{"compound": "trigonal Ca3STe2", "space_group": "P-3m1", "system": "Ca_i^{×}, 24-atom cell", "method": "r2SCAN", "remark": "doubtful", "M_tot per cell [μB]": 0.341, "highest spin magnetic moment among all atomic sites [μB]": 0.056}
{"compound": "NbSe2", "space_group": "P-6m2", "system": "Ti substituting for Nb (site 3 of 3), 1 in 12", "method": "SOGGA", "remark": "doubtful: the cells may be in different spin or electronic states, so their differences needn't come from the stated change", "M_tot per cell [μB]": 1.496}
{"compound": "scheelite-type CaMoO4", "system": "Hf_Ca, 1 in 4", "method": "r2SCAN", "M_tot per cell [μB]": 2}
{"compound": "rhombohedral potassium chromium sulfide KCrS2", "space_group": "R3m", "system": "K_i^{×}, 28-atom cell", "method": "PBEsol", "M_tot per cell [μB]": 20, "highest spin magnetic moment among all atomic sites [μB]": 2.717}
{"compound": "tetragonal EuHBr", "space_group": "P4/nmm", "system": "Na_Eu, 25% Na", "method": "mTASK", "M_tot per cell [μB]": 20, "highest spin magnetic moment among all atomic sites [μB]": 6.428}
{"compound": "monoclinic magnesium cadmium zinc sulfide Mg2Cd2ZnS5", "space_group": "Cm", "system": "Cu_Zn, 1 in 5", "method": "LDA", "M_tot per cell [μB]": 1, "highest spin magnetic moment among all atomic sites [μB]": 0.322}
{"compound": "huntite-type TmAl3B4O12", "system": "V_B^{×} (site 1 of 2), 40-atom cell", "method": "MVS", "M_tot per cell [μB]": 7, "highest spin magnetic moment among all atomic sites [μB]": 2.729}
{"compound": "rhombohedral In2Al5As6Sb", "space_group": "R3m", "system": "Si_As (site 3 of 6), 16.7% Si", "method": "BLYP", "remark": "doubtful", "M_tot per cell [μB]": 0.100, "highest spin magnetic moment among all atomic sites [μB]": 0.059}
{"compound": "cubic cesium sodium indium hydride Cs2NaInH6", "space_group": "Fm-3m", "system": "Sr_Cs, 1 in 8", "method": "vdW-DF2", "remark": "doubtful", "M_tot per cell [μB]": 0.001, "highest spin magnetic moment among all atomic sites [μB]": 0.000}
{"compound": "orthorhombic indium aluminum antimonide In3AlSb4", "space_group": "Amm2", "system": "V_Sb^{×} (next to 2 Al and 2 In), 32-atom cell", "method": "r2SCAN", "M_tot per cell [μB]": 1, "highest spin magnetic moment among all atomic sites [μB]": 0.143}
{"compound": "double perovskite Ba2YSbO6", "space_group": "Fm-3m", "system": "Sn substituting for Sb, 1 in 4", "method": "LDA", "remark": "doubtful", "M_tot per cell [μB]": 0.122, "highest spin magnetic moment among all atomic sites [μB]": 0.010}
{"compound": "AsS2", "space_group": "P21", "system": "Fe substituting for S (site 4 of 8), 1 in 16", "method": "r2SCAN+rVV10", "M_tot per cell [μB]": 2, "highest spin magnetic moment among all atomic sites [μB]": 2.427}